Computed values

An O atom (bonded to 1 In and 2 Ga at 1.86 to 2.20 Å) (the higher in coupling of 2 such) in amorphous indium-gallium oxide (1:5 In:Ga) (defect-free, quenched sample 8) was studied in r2SCAN (remark: such values missed their lab check; a learned potential made the glass), where its nuclear quadrupole coupling constant C_Q of ¹⁷O equals 4.89 MHz and its electric field gradient asymmetry parameter equals 0.31.